Task: estimate the r2SCAN result for ordered IrSn₀.₇₅Ge₀.₂₅ (space group Pm).
Answer: volume 18.5 Å³/atom

Task: estimate the r2SCAN+rVV10 result for TiNbS₄ (space group P2/m).
Answer: volume 19.9 Å³/atom